Computed values

According to RPA@PBEsol, Co2PtAl3 (P4/mmm, no. 123) (remark: doubtful: it includes the strain energy of another functional's geometry) has a formation energy of -0.64 eV per atom. At the GGA-PBEsol level, LiSnN (P63mc) shows a formation energy of -0.29 eV per atom. According to GGA-PBEsol, PdCuIn2 (P4/mmm, no. 123) has a formation energy of -0.22 eV per atom. At the optPBE-vdW level, CGe2 (I4_1/amd, no. 141) shows a formation energy of 0.59 eV per atom. According to SevenNet-0 (machine-learned potential), SrCaI2Br2 (P-1) has a formation energy of -1.99 eV per atom. At the PET-MAD-S 1.6 (machine-learned potential) level, K2MgSiTe4 (I-4, no. 82) shows a formation energy of -0.87 eV per atom. According to AM05, AgNiSn (P4_2/mmc, no. 131) (remark: doubtful: it includes the strain energy of another functional's geometry) has a formation energy of -0.08 eV per atom. According to optB88-vdW, NbCo5 (P-62m, no. 189) (remark: doubtful: it includes the strain energy of another functional's geometry) has a formation energy of -0.06 eV per atom.